Simulation summary

InGaZnO4 (amorphous), O atom (bonded to 3 In and 1 Ga; 2.58 Å from the defect) at an O vacancy (charge +2; the missing O was bonded to 3 In and 1 Zn; nearest metals In at 2.2 Å, Zn at 2.3 Å, In at 2.4 Å, In at 2.6 Å and Ga at 3.1 Å)
functional: HSE06 on r2SCAN geometries
remark: such values missed their lab check; a learned potential made the glass
¹⁷O quadrupole coupling C_Q (eQV_zz/h): -0.86 MHz